Calculated properties

LDA run on Ba₃As₂O₈ [R-3m, no. 166] finished: calculated band gap = 4.28 eV
SCAN run on GaAl₅PAs₅ [P3m1, no. 156], biaxially strained by +2.4% in the (0001) plane finished: calculated band gap = 1.32 eV
MN15-L run on TlScF₆ [R-3, no. 148], under 5 GPa pressure finished: calculated band gap = 5.05 eV
optB88-vdW run on YAl₃N₄ [I-42m, no. 121] finished: calculated band gap = 2.61 eV
HSE06 run on AgAlSTe [I2₁2₁2₁, no. 24] finished: calculated band gap = 1.93 eV
sX-LDA run on Ag2HgGeSe2Te2 [Fmm2], -3% uniaxial strain along [100] finished: calculated band gap = 0.00 eV
r2SCAN50 run on LiCa₂PO [P4/mmm, no. 123] finished: calculated band gap = 3.50 eV
HSE06 run on Cs₂PdF₆ [P-3m1, no. 164], under 5 GPa pressure finished: calculated band gap = 4.32 eV